Formula, System, Method, Remark, Result
the gas-phase protolysis Ti(CH3)Cl3 + CH3OH → Ti(CH3O)(CH3)Cl2 + HCl, -, transition-state theory with Eckart tunneling on ωB97M-V//ωB97X-D3(BJ), this method missed its lab check on rates, decadic logarithm of the reaction rate constant in cm³ per molecule per second at 100 °C in the high-pressure limit -16.7; decadic logarithm of the reaction rate constant in cm³ per molecule per second at 200 °C in the high-pressure limit -16.2; decadic logarithm of the reaction rate constant in cm³ per molecule per second at 300 °C in the high-pressure limit -15.8; decadic logarithm of the reaction rate constant in cm³ per molecule per second at 400 °C in the high-pressure limit -15.5
gas-phase conversion of SiHFI2 to SiF2I2 via protonolysis by HF with release of H2, -, transition-state theory with Eckart tunneling on ωB97M-V//ωB97X-D3(BJ), this method missed its lab check on rates, decadic logarithm of the reaction rate constant in cm³ per molecule per second at 100 °C in the high-pressure limit -31.4; decadic logarithm of the reaction rate constant in cm³ per molecule per second at 200 °C in the high-pressure limit -27.6; decadic logarithm of the reaction rate constant in cm³ per molecule per second at 300 °C in the high-pressure limit -25.1; decadic logarithm of the reaction rate constant in cm³ per molecule per second at 400 °C in the high-pressure limit -23.3
gas-phase protolysis NiCp2 + PH3 → Ni(PH2)Cp + CpH, -, transition-state theory with Eckart tunneling on PBE0-D3(BJ)//ωB97X-D3(BJ), the same calculation in ωB97M-V missed its lab check on rates, decadic logarithm of the reaction rate constant in cm³ per molecule per second at 100 °C in the high-pressure limit -27.6; decadic logarithm of the reaction rate constant in cm³ per molecule per second at 200 °C in the high-pressure limit -24.4; decadic logarithm of the reaction rate constant in cm³ per molecule per second at 300 °C in the high-pressure limit -22.2; decadic logarithm of the reaction rate constant in cm³ per molecule per second at 400 °C in the high-pressure limit -20.7
gas-phase ligand exchange MoCp2Cl2 + AlCl3 → MoCpCl3 + AlCpCl2, -, transition-state theory with Eckart tunneling on r2SCAN-D4//ωB97X-D3(BJ), "not checked against measurements; one step's saddle wasn't found in DFT; needs a change of spin, so may be far slower; another path, which needs no crossing of spins, may set the rate; the pair may be trapped as a complex", log10 of the high-pressure-limit rate constant (cm³ molecule⁻¹ s⁻¹) for the triplet pathway at 100 °C -18.8; log10 of the high-pressure-limit rate constant (cm³ molecule⁻¹ s⁻¹) for the triplet pathway at 200 °C -18.0; log10 of the high-pressure-limit rate constant (cm³ molecule⁻¹ s⁻¹) for the triplet pathway at 300 °C -17.4; log10 of the high-pressure-limit rate constant (cm³ molecule⁻¹ s⁻¹) for the triplet pathway at 400 °C -17.0
the gas-phase ligand exchange Rh(C2H4)2(acac) + AlCl3 → Rh(C2H4)2Cl + Al(acac)Cl2, acac: acetylacetonate, transition-state theory with Eckart tunneling on PBE0-D3(BJ)//ωB97X-D3(BJ), "not checked against measurements; overstated, as the saddle lies below the reactants; another path may be far faster", decadic logarithm of the reaction rate constant in cm³ per molecule per second at 100 °C in the high-pressure limit -11.5; decadic logarithm of the reaction rate constant in cm³ per molecule per second at 200 °C in the high-pressure limit -12.3; decadic logarithm of the reaction rate constant in cm³ per molecule per second at 300 °C in the high-pressure limit -12.8; decadic logarithm of the reaction rate constant in cm³ per molecule per second at 400 °C in the high-pressure limit -13.1
homogeneous gas reaction in which AlH(CH3)2 and SiF4 swap ligands to yield AlH(CH3)F and SiF3CH3, -, transition-state theory with Eckart tunneling on ωB97M-V//ωB97X-D3(BJ), not checked against measurements, decadic logarithm of the reaction rate constant in cm³ per molecule per second at 100 °C in the high-pressure limit -19.3; decadic logarithm of the reaction rate constant in cm³ per molecule per second at 200 °C in the high-pressure limit -18.3; decadic logarithm of the reaction rate constant in cm³ per molecule per second at 300 °C in the high-pressure limit -17.6; decadic logarithm of the reaction rate constant in cm³ per molecule per second at 400 °C in the high-pressure limit -17.1
gas-phase conversion of Hf(OH)I3 to Hf(OH)2I2 via protonolysis by H2O with release of HI, -, transition-state theory with Eckart tunneling on PW6B95-D3(BJ)//ωB97X-D3(BJ), the same calculation in ωB97M-V missed its lab check on rates, decadic logarithm of the reaction rate constant in cm³ per molecule per second at 100 °C in the high-pressure limit -16.8; decadic logarithm of the reaction rate constant in cm³ per molecule per second at 200 °C in the high-pressure limit -16.0; decadic logarithm of the reaction rate constant in cm³ per molecule per second at 300 °C in the high-pressure limit -15.4; decadic logarithm of the reaction rate constant in cm³ per molecule per second at 400 °C in the high-pressure limit -14.9
formation of CH3SiH(CH3)SiF2CH3 from SiH(CH3)3 and SiF2 via gas-phase insertion, -, transition-state theory with Eckart tunneling on CCSD(T)//ωB97X-D3(BJ), the same calculation in ωB97M-V missed its lab check on rates; may be far slower at low pressure, decadic logarithm of the reaction rate constant in cm³ per molecule per second at 100 °C in the high-pressure limit -34.0; decadic logarithm of the reaction rate constant in cm³ per molecule per second at 200 °C in the high-pressure limit -30.0; decadic logarithm of the reaction rate constant in cm³ per molecule per second at 300 °C in the high-pressure limit -27.3; decadic logarithm of the reaction rate constant in cm³ per molecule per second at 400 °C in the high-pressure limit -25.4
homogeneous gas reaction in which SiH2I2 and AlI3 swap ligands to yield SiHI3 and AlHI2, -, transition-state theory with Eckart tunneling on r2SCAN-D4//ωB97X-D3(BJ), not checked against measurements, decadic logarithm of the reaction rate constant in cm³ per molecule per second at 100 °C in the high-pressure limit -25.5; decadic logarithm of the reaction rate constant in cm³ per molecule per second at 200 °C in the high-pressure limit -23.6; decadic logarithm of the reaction rate constant in cm³ per molecule per second at 300 °C in the high-pressure limit -22.3; decadic logarithm of the reaction rate constant in cm³ per molecule per second at 400 °C in the high-pressure limit -21.4
gas-phase protolysis Rh(EtCp)(chd) + HCOOH → Rh(HCOO)(chd) + EtCpH, "EtCpH: 1-ethylcyclopentadiene, chd: 1,3-cyclohexadiene", transition-state theory with Eckart tunneling on PBE0-D3(BJ)//ωB97X-D3(BJ), the same calculation in ωB97M-V missed its lab check on rates, decadic logarithm of the reaction rate constant in cm³ per molecule per second at 100 °C in the high-pressure limit -30.1; decadic logarithm of the reaction rate constant in cm³ per molecule per second at 200 °C in the high-pressure limit -26.9; decadic logarithm of the reaction rate constant in cm³ per molecule per second at 300 °C in the high-pressure limit -24.8; decadic logarithm of the reaction rate constant in cm³ per molecule per second at 400 °C in the high-pressure limit -23.3
Ru(dmbd)(CO)2(g) + H2S(g) → RuH(dmbd)(SH)(CO)2(g) (oxidative addition), "dmbd: 2,3-dimethylbutadiene", transition-state theory with Eckart tunneling on PW6B95-D3(BJ)//ωB97X-D3(BJ), "the same calculation in ωB97M-V missed its lab check on rates; overstated, as the saddle lies below the reactants; may be far slower at low pressure", decadic logarithm of the reaction rate constant in cm³ per molecule per second at 100 °C in the high-pressure limit -11.0; decadic logarithm of the reaction rate constant in cm³ per molecule per second at 200 °C in the high-pressure limit -11.6; decadic logarithm of the reaction rate constant in cm³ per molecule per second at 300 °C in the high-pressure limit -12.0; decadic logarithm of the reaction rate constant in cm³ per molecule per second at 400 °C in the high-pressure limit -12.3
gas-phase Pt(CH3)2(cod) + GeH4 oxidative addition yielding PtH(GeH3)(CH3)2(cod), "cod: 1,5-cyclooctadiene", transition-state theory with Eckart tunneling on ωB97M-V//ωB97X-D3(BJ), this method missed its lab check on rates; may be far slower at low pressure, decadic logarithm of the reaction rate constant in cm³ per molecule per second at 100 °C in the high-pressure limit -23.2; decadic logarithm of the reaction rate constant in cm³ per molecule per second at 200 °C in the high-pressure limit -21.3; decadic logarithm of the reaction rate constant in cm³ per molecule per second at 300 °C in the high-pressure limit -20.1; decadic logarithm of the reaction rate constant in cm³ per molecule per second at 400 °C in the high-pressure limit -19.2
the gas-phase addition MoO2Br2 + HF → MoO(OH)Br2F, -, transition-state theory with Eckart tunneling on CCSD(T)//ωB97X-D3(BJ), "not checked against measurements; may be far slower at low pressure; its basis overbinds saddles with such heavy atoms, so the barrier is probably too low", decadic logarithm of the reaction rate constant in cm³ per molecule per second at 100 °C in the high-pressure limit -23.1; decadic logarithm of the reaction rate constant in cm³ per molecule per second at 200 °C in the high-pressure limit -21.1; decadic logarithm of the reaction rate constant in cm³ per molecule per second at 300 °C in the high-pressure limit -19.7; decadic logarithm of the reaction rate constant in cm³ per molecule per second at 400 °C in the high-pressure limit -18.7
the gas-phase abstraction Ru(cymene)(tmm) + CH3 → Ru(cyclo[C(CH(CH2)(CH3))CHCHC(CH3)CHCH])(tmm) + CH4, "cymene: p-cymene, tmm: trimethylenemethane", transition-state theory with Eckart tunneling on r2SCAN-D4//ωB97X-D3(BJ), not checked against measurements, decadic logarithm of the reaction rate constant in cm³ per molecule per second at 100 °C in the high-pressure limit -18.0; decadic logarithm of the reaction rate constant in cm³ per molecule per second at 200 °C in the high-pressure limit -17.2; decadic logarithm of the reaction rate constant in cm³ per molecule per second at 300 °C in the high-pressure limit -16.5; decadic logarithm of the reaction rate constant in cm³ per molecule per second at 400 °C in the high-pressure limit -16.1
formation of MoH(CH3)I4 from MoI4 and CH4 by gas-phase oxidative addition, -, transition-state theory with Eckart tunneling on PBE0-D3(BJ)//ωB97X-D3(BJ), "the same calculation in ωB97M-V missed its lab check on rates; needs a change of spin, so may be far slower; may be far slower at low pressure; a path in another spin may be far faster", log10 of the HPL rate coefficient (cm³ molecule⁻¹ s⁻¹) on the singlet PES at 100 °C -41.1; log10 of the HPL rate coefficient (cm³ molecule⁻¹ s⁻¹) on the singlet PES at 200 °C -35.1; log10 of the HPL rate coefficient (cm³ molecule⁻¹ s⁻¹) on the singlet PES at 300 °C -31.1; log10 of the HPL rate coefficient (cm³ molecule⁻¹ s⁻¹) on the singlet PES at 400 °C -28.3
gas-phase conversion of Ta(CH3O)3Cl2 to Ta(CH3O)4Cl via protonolysis by CH3OH with release of HCl, -, transition-state theory with Eckart tunneling on ωB97M-V//ωB97X-D3(BJ), "this method missed its lab check on rates; overstated, as the saddle lies below the reactants", decadic logarithm of the reaction rate constant in cm³ per molecule per second at 100 °C in the high-pressure limit -14.1; decadic logarithm of the reaction rate constant in cm³ per molecule per second at 200 °C in the high-pressure limit -14.2; decadic logarithm of the reaction rate constant in cm³ per molecule per second at 300 °C in the high-pressure limit -14.2; decadic logarithm of the reaction rate constant in cm³ per molecule per second at 400 °C in the high-pressure limit -14.2
homogeneous gas reaction in which NiCl2 and SiH2Cl2 swap ligands to yield NiHCl and SiHCl3, -, transition-state theory with Eckart tunneling on CCSD(T)//ωB97X-D3(BJ) (ωB97X-V for some structures), "not checked against measurements; its basis overbinds saddles with such heavy atoms, so the barrier is probably too low", decadic logarithm of the reaction rate constant in cm³ per molecule per second at 100 °C in the high-pressure limit -19.1; decadic logarithm of the reaction rate constant in cm³ per molecule per second at 200 °C in the high-pressure limit -18.0; decadic logarithm of the reaction rate constant in cm³ per molecule per second at 300 °C in the high-pressure limit -17.3; decadic logarithm of the reaction rate constant in cm³ per molecule per second at 400 °C in the high-pressure limit -16.7
gas-phase protolysis TaH2Cp2I + HI → TaHCp2I2 + H2, -, transition-state theory with Eckart tunneling on r2SCAN-D4//ωB97X-D3(BJ), the same calculation in ωB97M-V missed its lab check on rates, decadic logarithm of the reaction rate constant in cm³ per molecule per second at 100 °C in the high-pressure limit -16.6; decadic logarithm of the reaction rate constant in cm³ per molecule per second at 200 °C in the high-pressure limit -15.8; decadic logarithm of the reaction rate constant in cm³ per molecule per second at 300 °C in the high-pressure limit -15.3; decadic logarithm of the reaction rate constant in cm³ per molecule per second at 400 °C in the high-pressure limit -14.9
the gas-phase ligand exchange SiHCl3 + BBr3 → SiHBrCl2 + BBr2Cl, -, transition-state theory with Eckart tunneling on r2SCAN-D4//ωB97X-D3(BJ), not checked against measurements, decadic logarithm of the reaction rate constant in cm³ per molecule per second at 100 °C in the high-pressure limit -32.2; decadic logarithm of the reaction rate constant in cm³ per molecule per second at 200 °C in the high-pressure limit -28.6; decadic logarithm of the reaction rate constant in cm³ per molecule per second at 300 °C in the high-pressure limit -26.2; decadic logarithm of the reaction rate constant in cm³ per molecule per second at 400 °C in the high-pressure limit -24.5
gas-phase reaction of CpRu(CO)2Et with TiCl4 to give CpRu(CO)2Cl and Ti(C2H5)Cl3, -, transition-state theory with Eckart tunneling on PBE0-D3(BJ)//ωB97X-D3(BJ), not checked against measurements, decadic logarithm of the reaction rate constant in cm³ per molecule per second at 100 °C in the high-pressure limit -33.8; decadic logarithm of the reaction rate constant in cm³ per molecule per second at 200 °C in the high-pressure limit -29.9; decadic logarithm of the reaction rate constant in cm³ per molecule per second at 300 °C in the high-pressure limit -27.3; decadic logarithm of the reaction rate constant in cm³ per molecule per second at 400 °C in the high-pressure limit -25.5
gas-phase protolysis Ru(Me-amd)2(CO)2 + HCOOH → Ru(Me-amd)(HCOO)(CO)2 + HMe-amd, "HMe-amd: N,N'-dimethylacetamidine, Me-amd: N,N'-dimethylacetamidinate", transition-state theory with Eckart tunneling on r2SCAN-D4//ωB97X-D3(BJ), the same calculation in ωB97M-V missed its lab check on rates, decadic logarithm of the reaction rate constant in cm³ per molecule per second at 100 °C in the high-pressure limit -16.3; decadic logarithm of the reaction rate constant in cm³ per molecule per second at 200 °C in the high-pressure limit -16.1; decadic logarithm of the reaction rate constant in cm³ per molecule per second at 300 °C in the high-pressure limit -15.9; decadic logarithm of the reaction rate constant in cm³ per molecule per second at 400 °C in the high-pressure limit -15.8
homogeneous gas reaction in which SnHCl3 and BH3 swap ligands to yield SnH2Cl2 and BH2Cl, -, transition-state theory with Eckart tunneling on PW6B95-D3(BJ)//ωB97X-D3(BJ), "not checked against measurements; overstated, as the saddle lies below the reactants", decadic logarithm of the reaction rate constant in cm³ per molecule per second at 100 °C in the high-pressure limit -12.7; decadic logarithm of the reaction rate constant in cm³ per molecule per second at 200 °C in the high-pressure limit -12.8; decadic logarithm of the reaction rate constant in cm³ per molecule per second at 300 °C in the high-pressure limit -12.8; decadic logarithm of the reaction rate constant in cm³ per molecule per second at 400 °C in the high-pressure limit -12.8
the gas-phase protolysis SiH(CH3)3 + CH3CH2OH → SiH(CH3)2(OCH2CH3) + CH4, -, transition-state theory with Eckart tunneling on ωB97M-V//ωB97X-D3(BJ), this method missed its lab check on rates, decadic logarithm of the reaction rate constant in cm³ per molecule per second at 100 °C in the high-pressure limit -38.4; decadic logarithm of the reaction rate constant in cm³ per molecule per second at 200 °C in the high-pressure limit -33.4; decadic logarithm of the reaction rate constant in cm³ per molecule per second at 300 °C in the high-pressure limit -30.1; decadic logarithm of the reaction rate constant in cm³ per molecule per second at 400 °C in the high-pressure limit -27.8
homogeneous gas reaction in which BBr3 and SiCl(CH3)3 swap ligands to yield BBr2Cl and SiBr(CH3)3, -, transition-state theory with Eckart tunneling on PW6B95-D3(BJ)//ωB97X-D3(BJ), not checked against measurements, decadic logarithm of the reaction rate constant in cm³ per molecule per second at 100 °C in the high-pressure limit -29.2; decadic logarithm of the reaction rate constant in cm³ per molecule per second at 200 °C in the high-pressure limit -26.2; decadic logarithm of the reaction rate constant in cm³ per molecule per second at 300 °C in the high-pressure limit -24.3; decadic logarithm of the reaction rate constant in cm³ per molecule per second at 400 °C in the high-pressure limit -22.9
gas-phase protolysis Ni(CH2CHCH2)Cp + CH3C(O)OH → Ni(CH3C(O)O)Cp + CH3CHCH2, -, transition-state theory with Eckart tunneling on PBE0-D3(BJ)//ωB97X-D3(BJ), "the same calculation in ωB97M-V missed its lab check on rates; needs a change of spin, so may be far slower; another path, which needs no crossing of spins, may set the rate", log10 of the high-pressure-limit rate constant (cm³ molecule⁻¹ s⁻¹) for the triplet pathway at 100 °C -17.0; log10 of the high-pressure-limit rate constant (cm³ molecule⁻¹ s⁻¹) for the triplet pathway at 200 °C -16.4; log10 of the high-pressure-limit rate constant (cm³ molecule⁻¹ s⁻¹) for the triplet pathway at 300 °C -15.9; log10 of the high-pressure-limit rate constant (cm³ molecule⁻¹ s⁻¹) for the triplet pathway at 400 °C -15.6
gas-phase reaction Ru(cyclo[CHCHCHCHN])(EtCp) + Si(OH)3(Si(OH)3) → Ru(cyclo[CHCHCHCHN])(Si(OH)3) + Si(OH)3(cyclo[C(CH2CH3)CHCHCHCH]), "second reactant: a molecular model of an oxygen vacancy, which is an Si-Si bond; surface modeled: silica", transition-state theory with Eckart tunneling on r2SCAN-D4//ωB97X-D3(BJ), "not checked against measurements; in ωB97M-V at 300 °C it's limited by the products' separation, so only an upper bound; the new group bends back onto the metal, which a surface may not allow", decadic logarithm of the reaction rate constant in cm³ per molecule per second at 100 °C in the high-pressure limit -47.9; decadic logarithm of the reaction rate constant in cm³ per molecule per second at 200 °C in the high-pressure limit -39.6; decadic logarithm of the reaction rate constant in cm³ per molecule per second at 300 °C in the high-pressure limit -34.1; decadic logarithm of the reaction rate constant in cm³ per molecule per second at 400 °C in the high-pressure limit -30.3
addition channel of the gas-phase MoOCl4 + H2S reaction leading to Mo(OH)(SH)Cl4, -, transition-state theory with Eckart tunneling on PBE0-D3(BJ)//ωB97X-D3(BJ), not checked against measurements; may be far slower at low pressure, decadic logarithm of the reaction rate constant in cm³ per molecule per second at 100 °C in the high-pressure limit -29.2; decadic logarithm of the reaction rate constant in cm³ per molecule per second at 200 °C in the high-pressure limit -25.9; decadic logarithm of the reaction rate constant in cm³ per molecule per second at 300 °C in the high-pressure limit -23.7; decadic logarithm of the reaction rate constant in cm³ per molecule per second at 400 °C in the high-pressure limit -22.2
homogeneous gas reaction in which GeH3Cl and SiH4 swap ligands to yield GeH4 and SiH3Cl, -, transition-state theory with Eckart tunneling on PW6B95-D3(BJ)//ωB97X-D3(BJ), not checked against measurements, decadic logarithm of the reaction rate constant in cm³ per molecule per second at 100 °C in the high-pressure limit -37.0; decadic logarithm of the reaction rate constant in cm³ per molecule per second at 200 °C in the high-pressure limit -31.7; decadic logarithm of the reaction rate constant in cm³ per molecule per second at 300 °C in the high-pressure limit -28.2; decadic logarithm of the reaction rate constant in cm³ per molecule per second at 400 °C in the high-pressure limit -25.7
gas-phase conversion of TiClI3 to TiCl2I2 via protonolysis by HCl with release of HI, -, transition-state theory with Eckart tunneling on CCSD(T)//ωB97X-D3(BJ), "the same calculation in ωB97M-V missed its lab check on rates; its basis overbinds saddles with such heavy atoms, so the barrier is probably too low", decadic logarithm of the reaction rate constant in cm³ per molecule per second at 100 °C in the high-pressure limit -21.6; decadic logarithm of the reaction rate constant in cm³ per molecule per second at 200 °C in the high-pressure limit -19.6; decadic logarithm of the reaction rate constant in cm³ per molecule per second at 300 °C in the high-pressure limit -18.3; decadic logarithm of the reaction rate constant in cm³ per molecule per second at 400 °C in the high-pressure limit -17.4
the gas-phase oxidative addition Ir(Me-amd)(CO)2 + CH3CH2I → Ir(Me-amd)(C2H5)I(CO)2, "Me-amd: N,N'-dimethylacetamidinate", transition-state theory with Eckart tunneling on ωB97M-V//ωB97X-D3(BJ), this method missed its lab check on rates; may be far slower at low pressure; backside and radical paths weren't searched, decadic logarithm of the reaction rate constant in cm³ per molecule per second at 100 °C in the high-pressure limit -38.8; decadic logarithm of the reaction rate constant in cm³ per molecule per second at 200 °C in the high-pressure limit -33.9; decadic logarithm of the reaction rate constant in cm³ per molecule per second at 300 °C in the high-pressure limit -30.7; decadic logarithm of the reaction rate constant in cm³ per molecule per second at 400 °C in the high-pressure limit -28.4
formation of Hf(SiHClF)F3 from HfF4 and SiHCl via gas-phase insertion, -, transition-state theory with Eckart tunneling on PW6B95-D3(BJ)//ωB97X-D3(BJ), "the same calculation in ωB97M-V missed its lab check on rates; in ωB97M-V at 300 °C it's limited by collisions, so only an upper bound; overstated, as the saddle lies below the reactants; may be far slower at low pressure", decadic logarithm of the reaction rate constant in cm³ per molecule per second at 100 °C in the high-pressure limit -9.5; decadic logarithm of the reaction rate constant in cm³ per molecule per second at 200 °C in the high-pressure limit -9.5; decadic logarithm of the reaction rate constant in cm³ per molecule per second at 300 °C in the high-pressure limit -9.4; decadic logarithm of the reaction rate constant in cm³ per molecule per second at 400 °C in the high-pressure limit -9.4
homogeneous gas reaction in which WO2(CH3)Cl and Al(CH3)3 swap ligands to yield WO2(CH3)2 and Al(CH3)2Cl, -, transition-state theory with Eckart tunneling on CCSD(T)//ωB97X-D3(BJ), "not checked against measurements; overstated, as the saddle lies below the reactants; the pair may be trapped as a complex; its basis overbinds saddles with such heavy atoms, so the barrier is probably too low", decadic logarithm of the reaction rate constant in cm³ per molecule per second at 100 °C in the high-pressure limit -9.8; decadic logarithm of the reaction rate constant in cm³ per molecule per second at 200 °C in the high-pressure limit -10.9; decadic logarithm of the reaction rate constant in cm³ per molecule per second at 300 °C in the high-pressure limit -11.8; decadic logarithm of the reaction rate constant in cm³ per molecule per second at 400 °C in the high-pressure limit -12.3